Simulation summary

With r2SCAN+rVV10, we obtain for the band of the Si-O stretch of O bonded to Si and Zr (mixed with the Zr-O stretch of O bonded to Si and Zr; one mode per cell) at the reacting site after the step Zr-O-H* + HfCl4 → Zr-O-HfCl3* + HCl (earlier: ZrCl4 binds at O-H and loses Cl as HCl, then H2O replaces the grafted group's Cl with OH, releasing HCl (three times)) on α-cristobalite SiO2(101) surface with 4.9 single silanol groups per nm² (cell covering 1.6 square nanometres) (remark: not checked against measurements; the product may have lower forms) a surface-normal component of the infrared intensity per cell of 400 km/mol.